[r²SCAN] TiSeTe [R3m], on the lattice of MoSeTe: calculated band gap = 0.00 eV
[GW (G0W0 from PBE)] 2H-AgGaO2: calculated band gap = 1.66 eV; vs expt.: AgGaO2 (β, cristobalite type): band gap 2.18 eV
[r2SCAN+rVV10] monoclinic ordered W0.5Mo0.5Se1.75Te0.25 [Cm], under biaxial strain of -0.75% in the (100) plane: lattice constant a = 27.32 Å, lattice constant b = 3.308 Å, lattice constant c = 5.723 Å, density = 8.140 g/cm³, mean distance to the nearest neighbour = 2.538 Å, shortest distance from Se to its first shell of neighbours = 2.516 Å
[GGA-PBEsol] HfZrN2 [P4/mmm], -2% biaxial strain in the (001) plane: volume = 11.2 Å³/atom
[RPBE] full-Heusler FeCo2In: net magnetic moment = 1.29 μB/atom
[r²SCAN] NiIBr, 2D form, strained +1% along both in-plane axes: net magnetic moment = 0.67 μB/atom
[GFN1-xTB (tight binding)] monoclinic W7Re [C2/m]: volume = 17.0 Å³/atom
[PBE+D3] trigonal ordered In0.25Ga0.75Te0.25Se0.75 [P3m1], [1-100], [11-20] shear strain component = +1.2% (remark: doubtful: the gap is so narrow that the bands may be inverted): hole mass (harmonic mean over directions) = 0.093 m_e
[PBE+D3(BJ)] Hf3S4Se2 [Cm], +0.5% biaxial strain in the (010) plane: lattice constant a = 13.42 Å, lattice constant b = 3.635 Å, lattice constant c = 8.658 Å, density = 6.689 g/cm³, mean distance to the nearest neighbour = 2.560 Å, shortest distance from S to its first shell of neighbours = 2.527 Å
[GGA-PBE] inverse spinel MgGa2O4 [Imma], -0.8% uniaxial strain along [010]: energy relative to the unstrained cell = 0.528 meV/atom, uniaxial stress, positive in tension = -2.002 GPa
[MACE-MPA-0 (machine-learned potential)] orthorhombic CsGaOSe [Pmm2]: formation energy = -1.15 eV/atom
[GGA-PBEsol] Nb7CrN8 [P-3m1], on the lattice of Mo7CrN8: density of states within about 0.4 eV of the Fermi level = 0.363 states/eV per atom